First-principles data

* elementary step RuF5* + AlH3* → AlH3F* + RuF4* on Al/Ru-terminated RuAl(110): rev-vdW-DF2 stretched Ru-F bond length in the TS geometry (bond breaking) 2.17 Å, F-Al bond length in the transition state (forming bond) 2.41 Å, absolute value of the transition-state imaginary frequency, frozen slab 49 cm⁻¹, q_Bader(ads) at the TS -1.71 e
* hydroxylated monoclinic HfO2(-111), with 2.3 terminal OH and 2.3 bridging OH per nm², Cl atom (bonded to Hf of the surface) of reacted PCl3 (split into Cl2P (on Hf and O) and Cl (on Hf)), coverage 0.76 per nm²: r²SCAN+rVV10 (remark: other products may be lower) Cl–Hf(surf) bond length 2.47 Å, height h above the top non-H atom of the adsorbate-free slab 0.9 Å
* 4H-silicon carbide (P6_3mc, no. 186), arsenic incorporated on the silicon sublattice paired with a carbon interstitial, lowest formation energy configuration for each q: HSE06 (remark: not checked against measurements) lowest principal value of the elastic dipole tensor for q = -1, E_F = E_VBM (positive = expansive) 9.7 eV, middle principal elastic dipole moment at charge -1, Fermi level at VBM (sign convention: positive expands the crystal) 13.5 eV, P_1 in the -1 charge state for E_F = E_v (elastic dipole principal values ordered P_1 ≥ P_2 ≥ P_3, positive for dilatation of the crystal) 38.8 eV
* reaction Ni(Me-amd)* → Ni* + Me-amd* on Ni/Si-terminated NiSi(010) (axes b < a < c), Me-amd: N,N'-dimethylacetamidinate: RPBE//rev-vdW-DF2 (remark: the barrier may be too low, as DFT didn't follow the whole path) reaction barrier measured from the adsorbed reactant 0.39 eV
* K-for-Ta substitution in amorphous Ru37Ta37N26, mean across local environments, one per site: PBEsol on r²SCAN geometries (remark: not checked against measurements; a learned potential made the glass; only 2 sites gave a value) substitution energy relative to bulk K and bulk Ta 3.53 eV
* CoSi2, (597) surface, fluorite structure, unreconstructed, terrace ending in a whole Si-Co-Si layer, vicinal to (111), second lowest-energy edge termination in PBEsol at midway chemical potentials, whose least coordinated atom is Si with 5 neighbours, stoichiometric: PBEsol (remark: not checked against measurements) surface energy σ 2.04 J m-2
* zinc-blende ZnSe, vacancy on the selenium sublattice, net spin moment: 0 μB for charge +2, 1 μB for charge +1: HISS (remark: one charge is never the lowest (negative U); one vibration describes it poorly; from an extrapolated curve; such barriers missed their lab check, and real ones can be far lower) electron capture barrier E_b (classical, CCD, initial charge state q = +2) 0.01 eV, Marcus activation energy for electron capture by the defect in charge state +2 0.02 eV, classical hole-capture energy barrier from the crossing of the configuration-coordinate curves, initial charge +1 0.30 eV, hole capture barrier from Marcus theory (initial charge state +1) 0.46 eV
* clean Al(100) + 0.8 F/nm², recoil ejection of F from the surface, momentum imparted along the outward normal to the topmost atom, F, held to the surface by 2 F-Al bonds, 1.27 nm² surface cell at 0 K: r²SCAN+rVV10 on r²SCAN geometries (remark: the same calculation in r2SCAN missed its lab check on differences between elements' cohesive energies) vertical dissociation energy for removing a neutral fluorine atom at fixed geometry 5.29 eV
* amorphous indium gallium oxide with an atomic In:Ga ratio of 2:1, Ga atom (bonded to 5 O; 3.93 Å from the defect) at an O vacancy (charge 0; the missing O was bonded to 4 In; nearest metals In at 1.8 Å, In at 2.1 Å, In at 2.3 Å, In at 2.7 Å and Ga at 3.7 Å): r2SCAN (remark: not checked against measurements; a learned potential made the glass; with the core hole its sign may differ) initial-state gallium 1s core-electron binding energy minus its mean value in the film without defects 0.19 eV, initial-state contribution to the Ga 1s binding energy shift, referenced to the same atom with no defect present 0.09 eV
* ligand-exchange intermediate for Zr(CH3)F3(g) + Al(CH3)3(g) → Zr(CH3)2F2(g) + Al(CH3)2F(g), 2S+1 = 1, bonds present: old and new, off-path structure: ωB97X-D3(BJ) d(Zr–F) for the bond broken by the reaction 2.20 Å, Mayer bond order (MBO) of the Zr–F bond cleaved during the reaction 0.33, d(Al–C) for the bond broken by the reaction 2.05 Å, Mayer bond order (MBO) of the Al–C bond cleaved during the reaction 0.78, Zr–C separation for the bond created by the reaction 2.55 Å, Mayer bond index of the Zr-C bond that the reaction creates 0.37
* amorphous gallium zinc oxide with an atomic Ga:Zn ratio of 2:1, O atom (bonded to 2 Ga and 1 Zn; 2.82 Å from the defect) at an O vacancy holding one H (charge +1; as H on metal; the missing O was bonded to 2 Ga and 1 Zn; nearest metals Zn at 1.9 Å, Ga at 2.0 Å, Ga at 2.5 Å, Ga at 3.1 Å and Ga at 3.2 Å): LAK on r²SCAN geometries (remark: such values missed their lab check; a learned potential made the glass) nuclear quadrupole coupling constant C_Q of ¹⁷O 5.25 MHz
* Pca21-phase Hf0.5Zr0.5O2 with magnesium on 3.12% of its cation sites, 1.56% of its O sites vacant to compensate and a further 1.56% vacant without compensation, stress-free, one SQS (Zr16Hf15MgO62), homogeneous switching, polar layers become spacers and spacers become polar: PBEsol (remark: not checked against measurements) activation barrier for ferroelectric switching 52.7 meV per formula unit, energy of the switched state relative to the initial state, with the dopant sites unchanged 22.4 meV per formula unit, half of the polarisation reversal 2P_s along the c-axis 50.0 μC/cm²
* a-Al2O3/a-SiO2 stack, Si atom (bonded to 3 O at 1.60 to 1.62 Å and 1 Si at 2.37 Å; 1.3 Å from the defect's centre; 4.1 Å into the amorphous SiO2 from the interface) at an O vacancy (charge 0; 3.1 Å into the amorphous SiO2 from the interface) in a stack: PBEsol ΔSCF on HSE06 geometries (remark: atoms' shifts narrowly missed their lab check; one small model of the interface; the frozen core made Si's shifts 12% too large in test molecules) core-level shift (CLS) of Si 2p from its mean binding energy inside the pristine (defect-free) amorphous SiO2 -0.63 eV, initial-state contribution to the Si 2p core-level shift relative to the mean line position inside defect-free amorphous SiO2 -0.13 eV, screening contribution to the Si 2p binding-energy shift with respect to the average inside the a-SiO2 without the defect -0.50 eV
* an O vacancy near the interface of HfO2 on Ge(001), 1.1 Å into the amorphous HfO2 from interface 2, the lower (001) face of Ge against HfO2, at a site bonded to 1 Ge + 1 Hf, Fermi level at the VBM of Ge, against O2 molecules: r2SCAN (remark: one site in one model; not checked against measurements) defect formation energy E_f for q = -1 4.71 eV
* a single Mg adatom at an A step (with a square microfacet) of Hf(0001): PBEsol (remark: the same calculation in r2SCAN+rVV10 missed its lab check on metal adatoms) E_ad at the lower side of the step edge (isolated-atom reference, negative = stable) -2.372 eV
* interstitial H defect in the near-interface region of an amorphous HfO2/monolayer WSe2 stack, within amorphous HfO2, 5.6 Å off interface 2, attached to 1 O in charge state q = +1, to 3 Hf in charge state q = -1: HSE06+D3(BJ) (remark: one site in one model; shallow levels aren't counted) q_stable at E_F = E_V(monolayer WSe2) 1 e, energetically most favourable defect charge with the Fermi level at the CB edge of a single WSe2 layer -1 e
* a bilayer of SnSSe (Se-Sn-S from the bottom) on SnSSe (S-Sn-Se from the bottom) sliding from AbC AbC to AbC BcA stacking, sites lettered from the bottom, anions in capitals: r²SCAN+rVV10 (remark: not checked against measurements) τ_max for interlayer sliding out of AbC AbC stacking 355 MPa
* amorphous In-Ga-Zn oxide (In:Ga:Zn = 1:4:1), O atom (bonded to 3 Ga and 1 Zn; to 1 In and 2 Ga without the defect; 2.60 Å from the defect) at interstitial H (charge -1; as H on metal; nearest metals In at 1.8 Å, Ga at 2.2 Å, Ga at 2.5 Å, Ga at 2.7 Å and In at 2.8 Å): r2SCAN (remark: such values missed their lab check; a learned potential made the glass; usually not the lowest form at this charge; includes a lasting rearrangement of the glass) nuclear quadrupole coupling constant C_Q of ¹⁷O -3.21 MHz, EFG tensor asymmetry 0.08
* amorphous gallium zinc oxide with an atomic Ga:Zn ratio of 1:2, Zn atom (bonded to 3 O; to 4 O without the defect; 2.47 Å from the defect) at an O vacancy holding one H (charge +1; as H on metal; the missing O was bonded to 1 Ga and 3 Zn; nearest metals Zn at 1.7 Å, Zn at 2.3 Å, Zn at 2.5 Å, Zn at 2.6 Å and Ga at 3.3 Å): r2SCAN (remark: not checked against measurements; a learned potential made the glass; includes a lasting rearrangement of the glass; without the cell's charged background, about 0.2 eV higher per unit of positive charge; with the core hole its sign may differ) initial-state zinc 1s core-electron binding energy minus its mean value in the film without defects 0.62 eV, initial-state contribution to the Zn 1s binding energy shift, referenced to the same atom with no defect present 0.74 eV
* transfer of one hydrogen atom from H2O* to the surface, leaving OH*, on Rh(111) initially covered with 1.9 Cp rings/nm², surface cell area 1.57 nm²: optB88-vdW//rev-vdW-DF2 (remark: not checked against measurements) ΔE of reaction with adsorbates at infinite separation -0.05 eV
* α-cristobalite SiO2(101) with 4.9 single silanols per nm², reaction O-Si(NCO)3* + NH3 → O-Si(NCO)2(NH2)* + HNCO (co-reactant's ligand exchange; following O-H* + Si(NCO)4 → O-Si(NCO)3* + HNCO; the grafted Si is bonded to one O of the surface), 1.63 nm² cell: HSE06-D3(BJ)//r²SCAN+rVV10 (remark: the reference surface relaxed to a lower form) theoretical E_gap (thin slab, incl. surface states, before reaction) 7.57 eV, energy of the slab's highest occupied state with respect to vacuum prior to reaction -8.79 eV, vacuum-aligned lowest empty level of the slab before the surface reaction -1.21 eV
* gas-phase dissociative electron attachment e⁻ + SePhCl → SePh⁻ + Cl: PBE0-D3(BJ)//ωB97X-D3(BJ) (remark: not checked against measurements) thermodynamic threshold (T = 0 K) 0.34 eV
* OsAl (Pm-3m, no. 221), tantalum incorporated on the aluminum sublattice, Δμ_i ≤ 0 and vacancy E_f ≥ 0 as the only bounds on the rich limits, no limits from other compounds: PBEsol on r²SCAN geometries (remark: not checked against measurements) defect formation energy of dissolved Ta, Os-rich chemical potentials, bulk Ta reference -1.34 eV, defect formation energy of dissolved Ta, Al-rich chemical potentials, bulk Ta reference -0.63 eV
* reaction of adsorbed MoCl5 with adsorbed SiI3 to adsorbed MoCl4 and adsorbed SiClI3 on Si-terminated hexagonal MoSi2(10-11): RPBE//rev-vdW-DF2 (remark: the surface itself rearranges; an adsorbate has partly split; the path may rise further; a much lower path may exist; only an estimate, as no saddle converged) activation barrier from reactants adsorbed at infinite separation 1.21 eV
* SiO2 on (110)-oriented Si, Si dangling bond (backed by three O) with added Cl (charge 0; 4.6 Å into the amorphous SiO2 from the interface; nearest its centre are Cl at 1.0 Å, Si at 1.0 Å and O at 2.1 Å) in a stack: PBEsol on HSE06 geometries (remark: atoms' shifts narrowly missed their lab check; one small model of the interface) initial-state O 1s BE with the defect minus that without it, for one atom 3.4 Å from the defect center -0.08 eV, initial-state Si 2p BE with the defect minus that without it, for one atom 3.4 Å from the defect center -0.01 eV, initial-state Si 2p BE with the defect minus that without it, for one atom 3.6 Å from the defect center 0.02 eV, defect-induced chemical shift of the oxygen 1s binding energy (initial state, one atom, lower-valued of 2 environments at 3.7 Å from the defect centre) -0.03 eV, initial-state contribution to the defect-induced O 1s binding-energy shift ΔE_B of an individual atom 3.7 Å from the defect center (algebraically higher of 2 distinct shifts at that distance) 0.08 eV, initial-state O 1s BE with the defect minus that without it, for one atom 3.8 Å from the defect center -0.04 eV
* Co in place of one Cu atom 2.1 Å below the Cu(111) surface: RPBE on rescaled rev-vdW-DF2 geometries (remark: the same calculation in rev-vdW-DF2 missed its lab check on pure metals; its moment differs between functionals, so its structure may too; a lower magnetic state may have been missed) formation energy of substitutional Co with respect to elemental solid Cu and ferromagnetic bulk Co 0.64 eV
* CH3C(CH2)O(a) → CH3C(CH)O(a) + H(a) on the W(110) facet: rev-vdW-DF2 (remark: this method missed its lab check) reaction barrier measured from the adsorbed reactant 0.41 eV
* bare β-Ga2O3(010), reaction GaCl3(NMe3)2* + 3 H* (on O) → Ga vacancy holding 3 H + GaCl3(NMe3)2(g) at a top Ga atom (originally bonded to 3 O), 1.37 nm² cell: RPBE//r²SCAN+rVV10 (remark: not checked against measurements; a state may be metastable; the surface is metastable, as it has a lower form) energy change on desorption of the etch product -0.52 eV
* adsorbed layer of atomic oxygen on the Al-terminated NiAl(100) surface, O coverage of 4.5 atoms/nm²: rev-vdW-DF2 (remark: this method missed its lab check on pure metals; the clean slab may be magnetic; the layer reconstructs the surface, and other reconstructions may be lower) E_ads per O atom vs. gas-phase H2O − H2, negative when exothermic -1.81 eV
* oxidation of SiH2F-SiH3 (a cluster analogue of silicon) at its Si-Si linkage by H2O2 plus HCl in aqueous media, 3 additional explicit water molecules, 1 M preassociated etchant, single-step oxidation: ωB97M-V/SMD//B3LYP-D4 (remark: this method missed its lab check) gas-phase electronic energy term in the Gibbs free energy barrier ΔG‡ at 25 °C 99.6 kJ/mol, ΔΔG‡_solv (continuum model, 25 °C) -59.6 kJ/mol, zero-point vibrational energy (ZPVE) contribution to the Gibbs energy of activation at 25 °C 3.0 kJ/mol, thermal enthalpy contribution to ΔG‡ at 25 °C -0.4 kJ/mol, entropy correction (-TΔS) to the Gibbs activation energy at 25 °C 50.8 kJ/mol
* an adatom of Mn on free-standing monolayer 2H-MoS2: dielectric-dependent range-separated hybrid r²SCAN (remark: a charge is only barely stable) ground-state charge for electron chemical potential at midgap 1 e, most positive stable charge state 2 e, most negative thermodynamically stable charge 0.00 e
* reaction TiCpCl3* → Ti(cyclo[CCHCHCHCH])Cl3* + H* on Al-terminated γ-TiAl(110) precovered with 3.7 CH3CH(CH2)CH3 per nm², surface cell area 1.37 nm²: RPBE//rev-vdW-DF2 (remark: the surface itself rearranges; may include the slab's own magnetism; the layer rearranges into a higher form than its reference, and a lower one may exist; may include a further rebuilding of the surface; it binds differently on the clean surface) ΔΔE_TS (covered − clean, each vs. gas phase) 2.67 eV